Simulation summary

At the r2SCAN meta-GGA level, Al<sub>3</sub>Au<sub>3</sub>Sr (P2<sub>1</sub>/m) shows a 5d-projected electron count per Au site in the occupied bands of 9.6, a barycentre of the filled part of the Au 5d band referenced to the Fermi energy of -5.34 eV, a 3p-projected electron count per Al site in the occupied bands of 2.4 and a barycentre of the filled part of the Al 3p band referenced to the Fermi energy of -3.66 eV.